DFT results

Calculations on hexagonal LaAgSi(10-12) surface (P6_3/mmc) with RPBE yield an E_a(NH3(g) dissociative adsorption, RPBE) of 0.30 eV, a dissociation barrier of adsorbed NH3 (RPBE) of 0.93 eV, a transition-state energy E_TS for dissociative adsorption of NH3 with the RPBE functional of 0.30 eV, a non-dissociative NH3 adsorption energy with the RPBE functional of -0.63 eV and a final-state energy E_FS for NH3 dissociation (adjacent fragments, RPBE) of -0.57 eV. With RPBE, we obtain for hexagonal NaLi2(10-10) surface (P6_3/mmc) an E_a(NH3(g) dissociative adsorption, RPBE) of 0.71 eV, a dissociation barrier of adsorbed NH3 (RPBE) of 1.29 eV, a transition-state energy E_TS for dissociative adsorption of NH3 with the RPBE functional of 0.71 eV, a non-dissociative NH3 adsorption energy with the RPBE functional of -0.58 eV and a final-state energy E_FS for NH3 dissociation (adjacent fragments, RPBE) of -1.17 eV. Calculations on orthorhombic NdZn2(011) surface (Imma) with RPBE yield an E_a(NH3(g) dissociative adsorption, RPBE) of 0.43 eV, a dissociation barrier of adsorbed NH3 (RPBE) of 1.03 eV, a transition-state energy E_TS for dissociative adsorption of NH3 with the RPBE functional of 0.43 eV, a non-dissociative NH3 adsorption energy with the RPBE functional of -0.60 eV and a final-state energy E_FS for NH3 dissociation (adjacent fragments, RPBE) of -0.64 eV. Calculations on cubic CaMgAg2(100) surface (Fm-3m) with RPBE yield an E_a(NH3(g) dissociative adsorption, RPBE) of 0.64 eV, a dissociation barrier of adsorbed NH3 (RPBE) of 1.34 eV, a transition-state energy E_TS for dissociative adsorption of NH3 with the RPBE functional of 0.64 eV, a non-dissociative NH3 adsorption energy with the RPBE functional of -0.71 eV and a final-state energy E_FS for NH3 dissociation (adjacent fragments, RPBE) of -0.50 eV.